Calculated properties

Rb2ZnF2I2 (I4/mmm) was studied in DFT (PBEsol), where its calculated density equals 4.774 g/cm3, its ⟨dNN⟩ equals 2.592 Å, its lattice parameter along the a axis equals 4.712 Å, its unit-cell parameter c equals 16.55 Å and its average Zn-site bond length (4 nearest neighbors) equals 2.356 Å.
Within DFT (PBEsol), MnRh2Ga4 (P4/mmm) is found to have a volume of 14.4 Å³ per atom.
LaYbSe2S (Cmc21) (+2.25% [010] uniaxial strain) was studied in hybrid DFT (HSE06) (remark: doubtful: two programs disagree under PBEsol; 4f levels left out), where its calculated VBM–CBM gap equals 1.30 eV.
Within r²SCAN+D3(BJ), 3R-NbS2 (R3m) (at 4 GPa) is found to have a reflectance R at λ = 589 nm of 25.81 %, a real part of the complex refractive index at 589 nm of 3.021, an optical constant k at λ = 589 nm of 0.345, a real part of the complex refractive index at 193 nm of 1.996 and an optical constant k at λ = 193 nm of 2.356.
Within PET-MAD-S 1.6 (machine-learned potential), stannite Cu2ZnGeS4 (I-42m) is found to have a volume of 18.6 Å³ per atom.
ordered SnS0.4Se0.2Te0.4 (I4mm) (at 2 GPa) was studied in DFT (PBEsol), where its volume equals 26.6 Å³ per atom.
Within MS0, Ti2V2C3 (R3m) (remark: doubtful: the average over energy may be far from the value at the Fermi level itself, and can even change the other way) is found to have an average DOS within approximately ±0.2 eV of the Fermi level of 0.385 states/eV per atom.
AlSe2 (P-1) was studied in HSE12s, where its calculated direct gap Eg,dir equals 1.935 eV.